Computed values

With B3LYP-D4/C-PCM, we obtain for the wet chemical oxidation of the Si-Ge bond in SiGe (cluster model SiF3-Ge(SiH3)3) by aqueous H2O2 (1 M etchant, +3 explicit H2O, multi-step oxidation) (remark: this method missed its lab check; ωB97M-V's barriers for Ge and SiGe are far above those from measured etch rates) a Gibbs energy rise at 25 °C (between the two points that set ωB97M-V's barrier) of 44.2 kJ/mol.